Computed values

With HSE06, we obtain for SnZrF$_{6}$ (#148) a theoretical least direct gap of 5.38 eV and a theoretical band gap with spin-orbit coupling of 5.32 eV.

With HSEsol, we obtain for BeB$_{2}$S$_{4}$ (#82) a theoretical least direct gap of 3.12 eV, a density of 2.75 g/cm³ and an energy above competing phases of -19 meV/atom.

Calculations on SnSr$_{3}$S$_{4}$ (#160) with HSE06 yield a theoretical least direct gap of 1.64 eV.

Calculations on AuBa$_{2}$P (#63) with HSE06 yield a theoretical least direct gap of 1.02 eV.

With r2SCANh, we obtain for V$_{3}$Nb$_{3}$O$_{8}$ (#11) a theoretical least direct gap of 1.54 eV, a density of 6.00 g/cm³ and an energy above competing phases of 44 meV/atom.

Experiment gives Ti2MgO5 (Cmcm) a band gap of 3.6 eV (298 K). With HSE06, we obtain for Ti$_{2}$MgO$_{5}$ (#36) a theoretical least direct gap of 4.51 eV.

With HSE06, we obtain for SnIn$_{2}$ZnN$_{4}$ (#31) a theoretical least direct gap of 1.02 eV.

As measured, SnCaO3 (Pnma) has a density of 5.572 g/cm³ (perovskite type, X-ray cell volume). Calculations on SnCaO$_{3}$ (#62) with HSE06 yield a theoretical least direct gap of 4.32 eV, a density of 5.57 g/cm³ and an energy above competing phases of -9 meV/atom.